crystal; symmetry; system; functional; remark; result
orthorhombic SnTi3; -; (0 1 0) surface, 15.6-Å-thick slab; HSE06 hybrid DFT; -; work function φ 4.04 eV
PuOsB4 (plutonium osmium boride); Cmmm; (0 1 0) surface, 4.7-Å-thick slab; r2SCAN meta-GGA; not the ground state; surface energy γ 2.65 J/m2
Cd5S2Te4Zn; P3m1; neutral Cd_i defect, 48 atoms per supercell, pure elements as reference; HSE06 hybrid DFT; doubtful: it includes the strain energy of another functional's geometry; ΔE_f 2.19 eV
LaMn3Ge2 (lanthanum manganese germanide); P63/mmc; (10-10) surface, 3.5-Å-thick slab; DFT (PBEsol); -; "average nearest-neighbour interatomic distance 2.579 Å; slab thickness d between the centres of the outermost atoms 2.577 Å; minimum nearest-neighbour distance 2.430 Å"
Sr3AlO (strontium aluminum oxide); Pm-3m; -; SevenNet-l3i5 (machine-learned potential); -; "VRH shear modulus G 21.17 GPa; VRH Young's modulus 53.69 GPa; single-crystal elastic constant C11 67.11 GPa; single-crystal elastic constant C12 24.38 GPa; single-crystal elastic constant C44 21.04 GPa; Poisson's ratio (Voigt–Reuss–Hill average) 0.268"
L12 AgCu3; Pm-3m; -; LDA (VWN); doubtful; mean Fermi velocity ⟨v_F⟩ 8.447 10⁵ m/s
V2W intermetallic; Fd-3m; neutral Vac_V defect, supercell of 24 atoms; MS0; -; D(E) averaged from about 0.4 eV below to about 0.4 eV above E_F 0.814 states/eV per atom
ZnPbSe2 (zinc lead selenide); P4/mmm; -; HISS; -; "shear sound speed (polycrystalline) 2.028 km s⁻¹; Debye temperature from elastic constants 232.3 K"
MgSSe3Zn3; Cm; (0 1 0) surface, 6.0-Å-thick slab; DFT (PBEsol); -; E_vac − E_CBM 3.51 eV
fergusonite LaNbO4; C2/c; Sr substituting for La, 1 in 4; DFT (PBEsol); -; "total magnetization of the cell 0.959 Bohr magnetons; largest on-site spin moment 0.063 Bohr magnetons"
Ga5In3S2Se6; Pm; neutral In_Ga defect (site 2 of 5), supercell of 32 atoms; DFT-LDA; -; "calculated widest band gap in the vicinity of the Fermi level 0.584 eV; calculated gap between the highest occupied and lowest unoccupied levels 0.584 eV"
Hf2Ta5NbC8 (hafnium tantalum niobium carbide); R3m; -; r2SCAN meta-GGA; -; formation enthalpy -0.86 eV per atom
ZrAgZn2 intermetallic; Fm-3m; (1 1 0) surface, 11.3-Å-thick slab; r2SCAN meta-GGA; -; D(E) averaged from about 0.2 eV below to about 0.2 eV above E_F 0.523 states/eV per atom
Ca2WSeO8; P2/c; -; DFT (PBEsol); -; electron effective mass 1.08 m_e
C3N6Sc2; C2/m; -; DFT (PBEsol); -; static dielectric constant 15.0
Al8N7P; Cm; neutral N vacancy (site 6 of 7), 32-atom cell; HSE06 hybrid DFT; -; "calculated gap between the highest occupied and lowest unoccupied levels 0.250 eV; total magnetization of the cell 1 Bohr magnetons; largest on-site spin moment 0.090 Bohr magnetons"
C4Si3Ti; Cm; -; DFT (PBEsol); -; formation enthalpy -0.14 eV per atom
Cu6NbO8; Fm-3m; neutral Cu vacancy, 30-atom cell; PBEsol+DMFT; -; "largest local d moment surviving at long times in the paramagnet 0.821 Bohr magnetons; max. d-shell μ_inst 0.933 Bohr magnetons"
Ga7Te10 (gallium telluride); R32; C_Ga defect (site 1 of 3), sublattice concentration 1/14; DFT (PBEsol); -; energy of substitution 4.25 eV
RhCo3Ni2Al6 intermetallic; C2/m; -; DFT (PBEsol); -; "D(E) averaged from about 0.4 eV below to about 0.4 eV above E_F 0.515 states/eV per atom; spin polarisation in the vicinity of the Fermi level 6.01 %; largest on-site spin moment 0.389 Bohr magnetons"
BaNi2Al9 intermetallic; P6/mmm; Zn_Al defect (2-fold site), sublattice concentration 1/18; HSE06 hybrid DFT; -; D(E) averaged from about 0.4 eV below to about 0.4 eV above E_F 0.256 states/eV per atom
TaNbMo2; P4/mmm; -; HISS; -; D(E) averaged from about 0.4 eV below to about 0.4 eV above E_F 0.617 states/eV per atom
CdSe3TeZn3; P3m1; -; PET-OMat-S (machine-learned potential); -; atomic volume 26.6 Å³/atom
AlB2-type TaB2; P6/mmm; W substituting for Ta, 1 in 8; r2SCAN meta-GGA; -; "unit-cell parameter a 3.086 Å; c lattice constant 3.306 Å; doped-site bond distance d_avg, averaged over the 12 nearest neighbours 2.426 Å; atomic volume change ΔΩ/Ω_0 -0.568 %"